{"compound": "Al on Ga's site near the interface of pseudomorphic Al0.25Ga0.75N on GaN(0001)", "system": "4.2 Å into the GaN from interface 2, the N face, (000-1), of GaN against Al0.25Ga0.75N, at a site bonded to 4 N", "method": "HISS", "remark": "one site in one model; shallow levels aren't counted", "lowest-energy charge state over the entire GaN bandgap [e]": 0.00}